Calculations on SrHgSn (101̄2) in P6₃mc, hexagonal (top layer Hg, then Sn and 2 Sr) with DFT (r2SCAN) yield a work function of 3.39 eV.